Simulation summary

| formula | system | theory | remark | intrinsic-atomic-orbital (IAO) charge of Al (ground state) [e] |
|---|---|---|---|---|
| a-Al₂O₃ on a-InGaZnO₄ | Al atom (bonded to 5 O at 1.83 to 1.93 Å and 1 F at 2.08 Å; bonded to the added F; 1.2 Å into the amorphous Al2O3 from the interface) at W on Ga's site with added F (charge +2; at the interface) in a stack | HSE06 | one small model of the interface; includes a wider rearrangement of the stack; atoms move off their sites | 1.30 |
| Al₂O₃ on a 4H-SiC(0001) substrate | Al atom (bonded to 3 O at 1.81 to 1.91 Å and 1 Al at 2.48 Å; 1.9 Å from the defect's centre; 5.0 Å into the amorphous Al2O3 from the interface at the C face (000-1) of 4H-SiC) at an O vacancy (charge 0; 5.3 Å into the amorphous Al2O3 from the interface at the C face (000-1) of 4H-SiC) in a stack | HSE06 | one small model of the interface | 0.93 |
| orthorhombic Hf0.5Zr0.5O2(100) on amorphous SiO2 | added Al atom (bonded to 5 O at 1.81 to 1.87 Å; 1.9 Å into the orthorhombic Hf0.5Zr0.5O2 from the interface) at an O vacancy with 2 Al in place of Zr and Hf beside it (charge 0; 1.2 Å into the orthorhombic Hf0.5Zr0.5O2 from the interface) in a stack | HSE06 | one small model of the interface; the alloy is an ordered stand-in | 1.23 |